compound & case & method & remark & result \\
\hline
OH-terminated amorphous SiO2 (4.1 OH nm⁻²) & C atom (in a molecule with no bond to the surface; bonded to H, 2 C and Ru; one of 5 alike) of intact adsorbed (2,4-dimethylpentadienyl)(ethylcyclopentadienyl)ruthenium, adsorption density 0.69 nm⁻² & r2SCAN ΔSCF on r2SCAN+rVV10 geometries & its lab check passed, but had no case like this; one small patch, and a learned potential made the glass; the surface is metastable, as it has a lower form & C 1s binding energy (referenced to the vacuum level of the adsorbate-free surface, calibrated to one measured line) 289.90 eV \\
bare Ru(0001) & C atom (bonded to F, and to 3 Ru of the surface) of intact adsorbed CF, coverage 0.99 per nm² & PBEsol ΔSCF on r2SCAN+rVV10 geometries & its lab check passed, but had no case like this & binding energy of the C 1s photoemission line (zero at the Fermi level, calibrated using one measured line) 285.09 eV \\